[GGA-PBE] monoclinic HfO₂ (No. 14), (001) slab, 7.9 Å film (remark: doubtful: the cells may differ in a second way, such as a distortion that only some of them made, so their differences needn't come from the stated change): electron affinity = 2.8 eV [experiment: HfO2 (phase not stated): electron affinity = 2.7 eV]
[GGA-PBEsol] monoclinic AlNO₄ (No. 4), (001) slab, 7.9 Å film: electron affinity = 6.3 eV